Computed values

| Compound | Symmetry | Theory | Shortest distance from Te to its first shell of neighbours [Å] | Longest distance from Te to its first shell of neighbours [Å] |
|---|---|---|---|---|
| SeTe | No. 12 | r2SCAN+D3(BJ) | 2.842 | 2.980 |